First-principles data

formula  space group  method  ΔEf [eV per atom]
PbBi(OH)Te2·2H2O  Cm  optB86b-vdW  -0.79
Hf3Ni3Sb4  I-43d  HSEsol  -0.76